Simulation summary

At the r2SCAN with HSE06 band edges level, Cl on O's site in BiAsO4 in P21/c (site 4e at 0.16 0.5 0.24, in the growth that favours it most) shows a formation energy in the +1 charge state with the Fermi level at the valence band maximum of -0.87 eV, a formation energy in the 0 charge state with the Fermi level at the valence band maximum of 2.79 eV and a formation energy in the -1 charge state with the Fermi level at the valence band maximum of 5.46 eV. At the r2SCAN with HSE06 band edges level, a Ga atom occupying a Si lattice site (Ga_Si) in Ru2HfSi in Fm-3m, cubic (in the growth that favours it most) (remark: Its formation energy is below zero at every Fermi level, so either the crystal takes up this defect in bulk, or a competing phase that would limit it isn't listed) shows a formation energy in the 0 charge state with the Fermi level at the valence band maximum of -0.66 eV and a formation energy in the -1 charge state with the Fermi level at the valence band maximum of -0.65 eV. According to r2SCAN with HSE06 band edges, an interstitial H atom (H_i) in Ca3Ga2P4 in C2/c, monoclinic has a (+/−) thermodynamic transition level above the valence band edge of 0.48 eV and a (+/−) thermodynamic transition level below the conduction band edge of 1.21 eV. According to DFT (r2SCAN), the (102) surface plane of AgVF6 in P4_2/mcm, tetragonal (outermost layer F, subsurface F and F) has an average surface stress (fxx + fyy)/2 (positive in tension) of 0.5 N/m. According to hybrid DFT (HSE06), a Nb–In defect pair (Nb_Sn–In_Sn) in rutile tin dioxide in P4_2/mnm, tetragonal has a complex binding energy for p-type limit, EF = Ev (positive = bound) of 0.13 eV, a complex binding energy for EF = Ev + Eg/2 (positive = bound) of 0.70 eV, a complex binding energy for n-type limit, EF = Ec (positive = bound) of 0.70 eV and a complex binding energy for neutral pair from neutral constituents (positive = bound) of 3.01 eV. At the r2SCAN with HSE06 band edges level, a N atom occupying an O lattice site (N_O) in Y3BiO7 in P-1, triclinic (site 2i at 0.3 0.07 0.51, in equilibrium with the phases into which the crystal would decompose) shows a formation energy in the +3 charge state with the Fermi level at the valence band maximum of 0.73 eV, a formation energy in the +2 charge state with the Fermi level at the valence band maximum of 1.93 eV, a formation energy in the +1 charge state with the Fermi level at the valence band maximum of 3.11 eV and a formation energy in the -1 charge state with the Fermi level at the valence band maximum of 7.43 eV. According to DFT (r2SCAN), a dilute Ir impurity in L12 FeNi3 (remark: it replaces Ni) has an E_sol at the solubility limit of 0.07 eV, a solute misfit volume of 5.3 Å³ per solute atom and a magnetic moment of the solute atom of 0.6 μB. At the r2SCAN+rVV10 level, the (021) surface of Ta2NiSe5 in Cmcm (ending in Se over Se, Ta, Ni and Se) shows a work function of 5.15 eV.